compound  system  method  remark  apparent activation barrier, referenced to the gas-phase reactant [eV]
CH₃CH₂I* → CH₃CHI* + H* on Mo(110) precovered with 5.3 Br/nm²  supercell area of 1.12 nm²  RPBE//rev-vdW-DF2  the layer rearranges into a higher form than its reference, and a lower one may exist; the path may rise further; any barrier to entering the layer is left out; only an estimate, as no saddle converged; further bonds break past the saddle; the top lies below the separated reactants or products  0.55
reaction Ru(tmm)(CO)3* → Ru(tmm)(CO)2* + CO* on Ru(10-15) precovered with 8.9 CO per nm²  1.69 nm² cell, tmm: trimethylenemethane  RPBE//rev-vdW-DF2  -  1.78
the reaction N2H4* → NH2NH* + H* on Ir(111) precovered with 7.8 Cl per nm²  1.03 nm² cell  r²SCAN+rVV10//rev-vdW-DF2  the same calculation in rev-vdW-DF2 missed its lab check on clean surfaces' barriers; the barrier may be too high, as the path starts above the reactants' lowest state; the layer rearranges into a higher form than its reference, and a lower one may exist; the search may have missed a lower arrangement of the layer; any barrier to entering the layer is left out  -0.65